Computed values

[LAK + Landauer transport] bcc W Σ3 (112)[1-10] coherent twin boundary with F at the boundary, substitutional solute on the W site, 1.36 atoms nm⁻² (remark: the same calculation in r2SCAN missed its lab check on pure metals' clean boundaries; may not be converged): solute-induced increase in specific grain boundary resistance = 0.33 fΩ m², RA = 1.44 fΩ m², mean electron reflectivity = 51.2 %, area-normalized Landauer conductance = 0.3565 ×10¹⁵ S/m²
[PBEsol ΔSCF on r2SCAN+rVV10 geometries] hydroxylated α-Al2O3(1-102) surface with 4.1 terminal and 4.1 bridging OH groups per nm², C atom (bonded to H and 2 C; 2.4 Å above the adsorbate-free surface's top heavy atom; one of 2 alike) of intact adsorbed pyridine, surface coverage 0.82 nm⁻² (remark: not checked against measurements): core-level C 1s binding-energy shift (relative to C bonded to H and 2 C in gaseous pyridine, the lower in binding energy of 2 such) = -0.69 eV
[r2SCAN on r2SCAN+rVV10 geometries] non-crystalline GeSe, reaction Ge-Ge + H2S → Ge-SH + H-Ge of one molecule with one Ge-Ge bond, at a 2.72 Å bond chosen as representative, where the Ge under attack is bound to 2 Se and 1 Ge and the departing Ge to 2 Se and 2 Ge, the latter's back bonds at 114°, 115° and 127° to the bond (remark: barely checked against measurements; a learned potential made the glass; probably about 0.2 eV too low, to judge by coupled cluster on molecules; includes a lasting rearrangement of the glass): ΔE‡ (relative to the separated gas molecule and glass) = 1.55 eV
[optB88-vdW on rev-vdW-DF2 geometries] bare Rh(111), ordered monolayer of the thiol C7H8S (R-SH → RS* + ½ H2, R = benzyl) (remark: not checked against measurements; a small difference, which magnifies errors): energy change per molecule added on taking the packing density from 3.22 to 4.02 per nm² (negative if energy is released) = -2.4 eV, energy change per molecule added on taking the packing density from 4.02 to 4.60 per nm² (negative if energy is released) = -1.0 eV
[r2SCAN meta-GGA] Hf0.5Zr0.5O2 (polar orthorhombic, No. 29) doped with Sr and Ta on 6.25% and 12.5% of the cation sites respectively, zero stress, one Hf13Zr13Ta4Sr2O64 special quasirandom structure (SQS) (remark: not checked against measurements): average high-frequency dielectric constant ε∞ = 4.89
[r2SCAN meta-GGA] hafnia (#29), Mg–Si defect pair (Mg_Hf–Si_Hf), charge -2, C1 symmetry, local vibrational mode: the 2nd highest of 2, mainly a stretch of O-Si (remark: the structure may be metastable in r2SCAN; may lie within the host's longitudinal optical band): fraction of the mode's kinetic energy on one O atom 1.69 Å from the defect Si atom = 0.46, mode kinetic energy fraction on the defect Si = 0.19, fraction of the mode's kinetic energy on one O atom 1.80 Å from the defect Si atom = 0.02
[RPBE on rescaled rev-vdW-DF2 geometries] subsurface interstitial O under the Si-terminated ZrSi2(021) surface, axes c < a < b, 1.6 O atoms/nm², most stable site up to 2.58 Å deep (remark: the same calculation in rev-vdW-DF2 missed its lab check on pure metals): reaction energy for H2O(g) → O(absorbed) + H2(g) (negative if exothermic) = 0.82 eV, E − E(O on surface) = 1.90 eV
[B3LYP-D4/C-PCM] fifth intermediate in the aqueous oxidation of the Ge-Si bond of Ge(OH)3-SiH3 (a cluster model of SiGe) by peracetic acid with HF, 3 further explicit waters, etchant at 1 mol/L, its parts already together, multistep oxidation; at this point: with the bond broken and nothing in its place: Ge–Si_LG distance (LG: leaving group) = 6.322 Å
[r2SCAN+rVV10] α-In2Se3-type monolayer of AlInSSe2 with Se-Al-S-In-Se stacking from the bottom, polar form = the one with the fourfold metal at the bottom, this one polar too but AbBaC-stacked, with the cell kept at the polar form's (remark: not checked against measurements): ΔE relative to the polar phase = 2.15 meV per 5-atom cell
[ωB97X-D3(BJ) (ωB97X-V for some structures)] intermediate species in the vapor-phase ligand exchange of MoHCl4 with BH3 producing MoH2Cl3 and BH2Cl, doublet, with both the old and the new bonds, off the path: ΔS(298 K, 1 bar) relative to separated reactants = -157.6 J/(mol K)
[r2SCAN on HSE06 geometries] IGZO (#10), W–Zn defect pair (W_In–Zn_Ga), Ga and Zn ordered in rows, charge +1, spin 1/2, on the In site with 6 O at a mean 2.19 Å, about C1 symmetry, nucleus: Ga with 5 O at 1.86 to 2.12 Å, 3.64 Å from the atom with the most spin: CQ(⁶⁹Ga) = 17.6 MHz, Voronoi spin population of the atom = 0.003 electrons
[HSE06 on r2SCAN geometries] amorphous indium gallium zinc oxide with an atomic ratio of In:Ga:Zn = 1:3:2, Ga atom (bonded to 4 O; 3.22 Å from the defect) at an O vacancy holding two H (charge 0; as two H on metals; the missing O was bonded to 1 Ga and 3 Zn; nearest metals Zn at 1.7 Å, Zn at 2.0 Å, Ga at 2.3 Å, Zn at 2.9 Å and Ga at 3.2 Å) (remark: such values missed their lab check; a learned potential made the glass): nuclear quadrupole coupling constant C_Q of ⁷¹Ga = -20.1 MHz
[r2SCAN meta-GGA] amorphous indium gallium zinc oxide with an atomic ratio of In:Ga:Zn = 3:2:1, Ga atom (bonded to 4 O at 1.83 to 1.92 Å), non-defective cell, melt-quench realization 8 (remark: such values missed their lab check; a learned potential made the glass): nuclear quadrupole coupling constant C_Q of ⁷¹Ga = 19.0 MHz, asymmetry parameter η of the electric field gradient tensor = 0.76
[r2SCAN+rVV10] (001)-oriented polar orthorhombic ZrO2 (space group Pca2_1) between short-circuited nitrogen-terminated ZrN(111) electrodes, 8 cation planes thick, rock-salt ZrN strained to fit the film, single domain, polarization counted from cubic fluorite, at the interface that the polarization points toward (remark: not checked against measurements; the electrode is strained by up to 6.2%; an electrode reconstructed; an interface reacted; the film reconstructed here): interlayer spacing between the last cation layer of the film and the first electrode layer = 2.02 Å, buckling of the first electrode layer = 1.67 Å, total Bader charge in the interface-side half of the electrode slab = -0.85 e/nm², average net Bader charge of the outermost O in the film = -1.33 e, Δz_max of the film's O beyond its outermost cations = 1.04 Å
[r2SCAN-D4//ωB97X-D3(BJ)] gas-phase dissociative electron attachment e⁻ + As(NH2)(OtBu)2 → As(NH2)(OtBu) + OtBu⁻ (remark: not checked against measurements): 0 K thermochemical limit for the reaction = 1.36 eV
[r2SCAN meta-GGA] amorphous oxide of In and Ga in the atomic ratio 1:2, O atom (of a hydroxyl; neighbours In at 2.22 Å (which has 6 O), In at 2.24 Å (7 O), In at 2.35 Å (6 O); H at 0.984 Å; 0.98 Å from the defect) at interstitial H (charge +1; as a hydroxyl; nearest metals Ga at 2.4 Å, In at 2.6 Å, In at 2.7 Å, In at 2.9 Å and Ga at 3.1 Å) (remark: such values missed their lab check; a learned potential made the glass): oxygen-17 quadrupolar coupling C_Q = -5.35 MHz, asymmetry parameter η of the electric field gradient tensor = 0.57
[ωB97M-V/SMD//B3LYP-D4] the aqueous cleavage of the Si-Ge bond of SiH(GeH3)(OH)-GeH3 (a cluster model of SiGe) by OH⁻ with N(CH3)4⁺, 3 further explicit waters, etchant at 1 mol/L, its parts already together, associative path (remark: this method missed its lab check; ωB97M-V's barriers for Ge and SiGe are far above those from measured etch rates): gas-phase ΔEel part of the activation Gibbs energy at 25 °C = -5.3 kJ mol⁻¹, continuum solvation contribution to ΔG‡ at 25 °C = 59.4 kJ mol⁻¹, zero-point energy contribution to the Gibbs free energy of activation at 25 °C = -2.3 kJ mol⁻¹, thermal enthalpy term ΔH‡_therm of the Gibbs energy of activation at 25 °C = -5.4 kJ mol⁻¹, entropic contribution (−TΔS‡) to the Gibbs free energy of activation at 25 °C = 13.0 kJ mol⁻¹
[r2SCAN+rVV10//rev-vdW-DF2] cyclo[C(CH3)(SiCl3)CHCHCHCH]* on Si-terminated HfSi(210) (b < c < a setting) (remark: the same calculation in rev-vdW-DF2 missed its lab check): surface binding energy of the adsorbate, Eb (negative if bound) = -1.27 eV, ΔEf [CH4(g)/SiH4(g)/HCl(g)/H2(g) reference] = 3.50 eV
[r2SCAN+rVV10] bare C54-TiSi2(001), Cl atom (bonded to Ti of the surface) of reacted WCl5 (split into Cl4W (on Si and Ti) and Cl (on Ti)), coverage 0.64 per nm² (remark: the thin slab distorts; the surface is metastable, as it has a lower form; other products may be lower): adsorbate–surface Cl–Ti bond length = 2.26 Å, vertical distance above the highest heavy atom of the adsorbate-free surface = 2.4 Å
[PBEsol on r2SCAN geometries] Ta2AlC (P63/mmc), Au migration by the interstitial mechanism (remark: not checked against measurements): barrier to migration parallel to the (001) plane = 0.39 eV, upper-bound activation energy for migration in three dimensions = 11.57 eV, solution energy at the highest saddle point, relative to bulk Au = 1.59 eV
[HSE06 hybrid DFT] wurtzite ZnO (P63mc), Cu on Zn's site next to Li on Zn's site, charge -1, spin 1/2, about Cs symmetry, nucleus: Li with 4 O at 1.96 to 2.03 Å, part of the defect, 3.12 Å from the atom with the most spin: A(⁷Li) principal value (smallest in magnitude) = -0.72 MHz, intermediate-magnitude principal value of the ⁷Li hyperfine tensor = -1.25 MHz, largest-magnitude principal value of the ⁷Li hyperfine tensor = 2.02 MHz
[r2SCAN meta-GGA] wurtzite-type GaN with strontium substituted on 8.33% and hafnium on 8.33% of the cation sites, single-domain, fully relaxed Ga40Sr4Hf4N48 supercell, one special quasi-random structure (remark: the same calculation in r2SCAN+rVV10 missed its lab check): piezoelectric charge constant d33 = 4.3 pm/V, piezoelectric charge constant d31 = -2.0 pm/V, piezoelectric charge constant d15 = -3.9 pm/V, film piezoelectric modulus d33,f under substrate clamping, along c = 2.90 pm/V
[HSE06-D3(BJ)//r2SCAN+rVV10] H-saturated diamond(111) with every topmost C atom capped by one H, etch step (*C)3CH + HCl(g) → (*C)3CCl + H2(g) (HCl replacing H), computational cell spanning 0.88 nm² in the surface plane (remark: its k-points omit Γ, so the gap may be too wide): calculated pre-reaction bandgap of the thin slab with surface states = 3.75 eV, slab valence band maximum (VBM) including surface states, relative to vacuum, before reaction = -4.41 eV, LUMO level of the slab before the etch step (E_vac = 0) = -0.66 eV, calculated thin-slab band gap including surface states after the reaction step and removal of any gaseous product = 3.83 eV, E_HOMO − E_vac of the slab (after the step, any gaseous product desorbed) = -4.87 eV, E_LUMO of the reacted slab (E_vac = 0, any gas product removed) = -1.04 eV
[optB88-vdW//rev-vdW-DF2] the reaction SiH2I2* → SiH2I* + I* on Si-terminated IrSi(011) (axes b < a < c) precovered with 4.4 PF3 per nm², 1.57 nm² cell (remark: the same calculation in rev-vdW-DF2 missed its lab check on clean surfaces' barriers): barrier height from the adsorbed reactant to the transition state = 1.42 eV, ETS relative to the gas-phase reactant = 0.88 eV
[PBE0-D3(BJ) on r2SCAN+rVV10 geometries] amorphous SiOCN with 11 at.% H (Si40O40N18C10H14 model), reaction Si-N + HBr → Si-Br + H-N of one molecule with one Si-N bond, one selected typical bond of 1.74 Å, first shell of 3 O + 1 N around the attacked Si and 1 H + 2 Si around the departing N, where the angles to the bond are 107° and 139° (remark: the glass is a bond-switching model): calculated band gap Eg at Γ of the pristine host (no molecule present) = 6.67 eV, calculated Eg(Γ) of the cell in the reactant complex = 6.66 eV
[DFT (PBEsol)] single Ti atom adsorbed on the Pt(111) surface at a biaxial tensile strain of 1.5%: distance to the closest Pt atom at the energetically most favorable site = 2.33 Å, vertical distance above the outermost atom of the clean surface, at the minimum-energy site = 1.53 Å, q_Bader at the most stable adsorption site = 1.36 e, magnitude of the adatom's Hirshfeld magnetic moment (spin only) at the lowest-energy site = 0.00 μ_B, hcp−fcc hollow-site energy difference = -0.053 eV
[HSE06 on r2SCAN geometries] amorphous oxide of Ga and Zn in the atomic ratio 5:1, O atom (bonded to 3 Ga at 1.87 to 2.11 Å), non-defective cell, melt-quench realization 5 (remark: such values missed their lab check; a learned potential made the glass): oxygen-17 quadrupolar coupling C_Q = 3.52 MHz
[harmonic transition-state theory on r2SCAN+rVV10//rev-vdW-DF2] Ru(PF3)5* → Ru(PF3)4* + PF3* on Ru(0001) precovered with 7.5 H atoms/nm², 1.59 nm² of surface per periodic cell (remark: the same calculation in rev-vdW-DF2 missed its lab check on clean surfaces' barriers; the barrier may be too high, as the path starts above the reactants' lowest state; no saddle was found on the path; may be too fast, as any rise to the separated fragments isn't counted): log10(kf/s⁻¹) at 200 °C = 1.5, log10(kf/s⁻¹) at 300 °C = 3.3, log10(kf/s⁻¹) at 400 °C = 4.5, log10(sr) at 300 °C, with sr the reactive sticking coefficient without blocking by the layer = -7.7
[r2SCAN meta-GGA] Mg_Al at the Σ5 (310)[001] STGB of CsCl-type IrAl, Al substitutional site, 2.0 Å off the boundary plane, 1 solute/0.85 nm² (remark: not checked against measurements): E_seg relative to a substitutional site in bulk IrAl (negative if bound) = 0.36 eV
[LAK on r2SCAN geometries] amorphous indium gallium zinc oxide with an atomic ratio of In:Ga:Zn = 1:2:1, nearest metal to an H on metal at an O vacancy holding two H (charge 0) (remark: such values missed their lab check; a learned potential made the glass; some sites include a lasting rearrangement of the glass): maximum absolute ⁷¹Ga quadrupolar coupling constant C_Q among 9 sites where that atom is Ga = 26.0 MHz, ⁷¹Ga NMR C_Q magnitude spread (1σ, 9 sites where that atom is Ga) = 6.7 MHz, site-averaged size of the nuclear quadrupole coupling constant C_Q of ⁷¹Ga over 5 sites with 3 O and 1 H neighbors = 19.7 MHz, site-averaged size of the nuclear quadrupole coupling constant C_Q of ⁷¹Ga over 4 sites with 4 O and 1 H neighbors = 17.0 MHz
[optB88-vdW//rev-vdW-DF2] the reaction Al(N(CH3)2)3Br* → Al(N(CH3)2)2Br* + N(CH3)2* on Al-terminated D023-ZrAl3(110) (remark: this method puts whole depositions too far uphill): surface reaction energy ΔE, each adsorbate in its own cell = -1.17 eV
[PBEsol on r2SCAN+rVV10 geometries] a free-standing (001) film of 6 cation layers cut from polar orthorhombic (Pca21) ZrO2, polar axis c, with 2 H2O taken up on each face and 1 × (H⁺ taken off on the positive face and H⁺ added on the negative face) per 27 Å² cell (remark: not checked against measurements; rough, as the bare film leaves this phase): total adsorption energy E_ads of H2O per cell, referenced to the clean film (negative = exothermic) = -5.537 eV